Computed values

compound, space group, system, method, remark, result
Ti2N, P42/mnm, "dissolved V, rich limits set by the pure elements or spontaneous vacancies, ignoring other compounds", PBEsol on r²SCAN geometries, the same calculation in r2SCAN missed its lab check, "equilibrium activation energy Q for diffusion via Ti vacancies in the Ti-rich limit, measured from its lowest-energy site 6.86 eV; N-rich equilibrium activation enthalpy of diffusion via V_Ti, with its most stable site as the zero of energy 4.65 eV"
cubic TiC, "Fm-3m, #225", "Bi impurity, Δμ_i ≤ 0 and vacancy E_f ≥ 0 as the only bounds on the rich limits, no limits from other compounds", PBEsol on r²SCAN geometries, the same calculation in r2SCAN missed its lab check; this route is in doubt, "equilibrium activation energy Q for diffusion via Ti vacancies in the Ti-rich limit, measured from its lowest-energy site 8.50 eV; C-rich equilibrium activation enthalpy of diffusion via V_Ti, with its most stable site as the zero of energy 6.70 eV"